DFT results

BaTa₁₂S₁₆ (Cm) was studied in r²SCAN, where its nearest neighbours (Ta–S) equals 2.45 Å and its nearest neighbours (Ba–S) equals 3.13 Å. Within r²SCAN, Sc₂CoZn₁₆ (R3m) is found to have a nearest neighbours (Zn–Zn) of 2.48 Å, a nearest neighbours (Co–Zn) of 2.54 Å, a nearest neighbours (Sc–Co) of 2.91 Å and a nearest neighbours (Sc–Zn) of 2.99 Å. Sc5RhGa4 (P4/mmm) was studied in r²SCAN, where its nearest neighbours (Sc–Rh) equals 2.80 Å and its nearest neighbours (Sc–Ga) equals 2.88 Å. Within r2SCAN+rVV10, Rb₂ZnCl₄ (rubidium tetrachlorozincate) (Pnma) is found to have a nearest neighbours (Zn–Cl) of 2.25 Å and a nearest neighbours (Rb–Cl) of 3.25 Å. Tl₂MnSnI₆ (R3) was studied in r2SCAN+U+rVV10, where its nearest neighbours (Mn–I) equals 2.89 Å, its nearest neighbours (Sn–I) equals 3.11 Å and its nearest neighbours (Tl–I) equals 3.47 Å. C₂H₆N₄S (P1̄) was studied in r2SCAN+rVV10, where its nearest neighbours (H–N) equals 1.01 Å, its nearest neighbours (C–N) equals 1.18 Å and its nearest neighbours (C–S) equals 1.64 Å. C₇H₆BrCl (Pna2₁) was studied in r2SCAN+rVV10, where its nearest neighbours (C–H) equals 1.08 Å, its nearest neighbours (C–C) equals 1.39 Å, its nearest neighbours (C–Cl) equals 1.84 Å and its nearest neighbours (C–Br) equals 1.90 Å. Zn₂InTaN₄ (Pmn2₁) was studied in r²SCAN, where its nearest neighbours (Ta–N) equals 1.94 Å, its nearest neighbours (Zn–N) equals 2.03 Å and its nearest neighbours (In–N) equals 2.14 Å.